When Mg diffusion along the Rh(111)/N-terminated TiN(111) coincidence interface (surface cell ratio 16:13, misorientation 13.9°, ε1 = -0.4% and ε2 = -0.4% in TiN) is calculated with DFT-r2SCAN (remark: this method missed its lab check; an idealized interface), the migration barrier of the pair of substitutional Mg and a vacancy on Rh sites (along [-101]) is 1.95 eV and the migration barrier of the pair of substitutional Mg and a vacancy on Rh sites (along [1-21]) is 1.95 eV.